formula & space group & case & method & E$_{vac}$ − E$_{VBM}$ [eV] \\
\hline
SnSi$_{2}$Ge$_{3}$ & P3m1 & (11$\bar{2}$0) surface, 8.1-Å-thick slab passivated with hydrogen & PBE & 4.44 \\